r2SCAN+U gives VMg₂O₃ (space group Immm) a shear elastic modulus of 126 GPa and a Young's modulus E of 305 GPa.
r2SCAN+rVV10 gives GeSi₃ (space group R3m) a shear elastic modulus of 66 GPa and a Young's modulus E of 160 GPa.
r2SCAN+rVV10 predicts that Sn2O3 (space group R-3) has a shear elastic modulus of 24 GPa and a Young's modulus E of 59 GPa.
r2SCAN+D4 gives Nb₂Si₂P₅ (space group R3m) a shear elastic modulus of 41 GPa and a Young's modulus E of 99 GPa.
r²SCAN gives Ti₈CN₇ (space group Fm-3m) a shear elastic modulus of 205 GPa and a Young's modulus E of 498 GPa.
r²SCAN predicts that NiV₃B₅ (space group Cmcm) has a shear elastic modulus of 200 GPa and a Young's modulus E of 486 GPa.
r²SCAN gives AgBa₂F₈ (space group Immm) a shear elastic modulus of 21 GPa and a Young's modulus E of 55 GPa.
r²SCAN predicts that Os₂BaB₂ (space group I4/mmm) has a shear elastic modulus of 38 GPa and a Young's modulus E of 101 GPa.
r²SCAN gives Sc₇O₈ (space group Fm-3m) a shear elastic modulus of 113 GPa and a Young's modulus E of 277 GPa.
r²SCAN predicts that Mg3Ga2P4 (space group I-42m) has a shear elastic modulus of 43 GPa and a Young's modulus E of 105 GPa.
r2SCAN+rVV10 predicts that WTa₂Si₆ (space group I4/mmm) has a shear elastic modulus of 180 GPa and a Young's modulus E of 419 GPa.
r²SCAN predicts that Lu5Y5Ni4Pt4Cu2Pb2Sb8 (space group I-4) has a shear elastic modulus of 55.1 GPa and a Young's modulus E of 139 GPa.
r2SCAN+rVV10 predicts that ZrSeS₂ (space group P2₁/m) has a shear elastic modulus of 27 GPa and a Young's modulus E of 67 GPa.
r²SCAN gives Mn₃Ge (space group Cmcm) a shear elastic modulus of 48 GPa and a Young's modulus E of 119 GPa.
r²SCAN predicts that GaInNi₂Ta₂ (space group P-4m2) has a shear elastic modulus of 93 GPa and a Young's modulus E of 235 GPa.
r²SCAN predicts that Pt4InBi2Te (space group P-6m2) has a shear elastic modulus of 28 GPa and a Young's modulus E of 77 GPa.